Computed values

Crystal	Symmetry	Case	Method	Theoretical E$_{g}$ (direct) [eV]
ZrPbO$_{3}$	Amm2	shear strain of +3.38% between the [001] and [010] directions	HSE06@PBE	3.933